First-principles data

With r2SCAN meta-GGA, we obtain for the Ru_Cu + C_i defect complex in copper dialuminide [I4/mcm] (θ phase, supercell of 96 sites, pair separation 5.74 Å, no common host neighbour, C coordinated by 4 Al) a shortest C-Al interatomic distance of 1.95 Å.